HgAl2S4 (I-4) by a search for surface states (r2SCAN) => theoretical reach of empty surface states into the gap 0.00 eV, theoretical reach of filled surface states into the gap 0.81 eV, theoretical part of the gap that surface states fill 0.81 eV